First-principles data

- monoclinic HfO2 in P21/c, Nb on Hf's site next to interstitial N, in its lowest form at each charge: DD-r2SCAN (remark: the pair may not be bound; the supercell may bias an open shell's anisotropy; not checked against measurements) slope of defect formation energy vs. (001) biaxial tensile strain, charge state +3, Fermi level at VBM -21 meV/%, slope of defect formation energy vs. tensile strain, uniaxial stress along [100], charge +3, Fermi level at the valence band edge 83 meV/%